DFT results

Task: estimate the DFT-r2SCAN result for Pb2InNbO6 (space group Amm2).
Answer: volume per atom 14.5 Å³/atom

Q: What does optB88-vdW give for a sheet of Sc2SeTe2 (remark: doubtful)?
A: The ionization potential (IP) is 5.18 eV.

Q: What does DFT (LDA) give for Mo2C (space group Pbcn) ((001)-plane biaxial strain: +1%, cell clamped out of plane)?
A: The average nearest-neighbour interatomic distance is 2.081 Å, the minimum distance from C to its nearest neighbors is 2.081 Å and the maximum first-shell bond length around carbon is 2.115 Å.

Task: estimate the DFT-r2SCAN result for LaPt3B (space group P6/mmm) (under biaxial strain of +0.8% in the (0001) plane).
Answer: volume per atom 17.6 Å³/atom

Q: What does DFT-PBE give for wurtzite InAs (space group P63mc) (-2% axial strain in the [1-100] direction)?
A: The lowest optical-branch frequency at the BZ center (negative for an imaginary mode) is 38.55 cm-1.

Q: What does AM05 give for LiYPCl (space group R3m) (under biaxial strain of +0.75% in the (0001) plane)?
A: The reciprocal of the direction-averaged inverse hole effective mass is 1.682 m_0.

Q: What does DFT-PBEsol give for hexagonal diamond Si (under biaxial strain of +1.5% in the (0001) plane)?
A: The total energy per atom referenced to zero strain is 6.159 meV per atom and the avg. in-plane stress (+ = tension) is 3.221 GPa.

Q: What does PET-MAD-S 1.6 (machine-learned potential) give for WGeSi (space group I4mm) (remark: without LO-TO splitting)?
A: The highest phonon wavenumber at q = 0 (without LO–TO splitting) is 360 cm-1.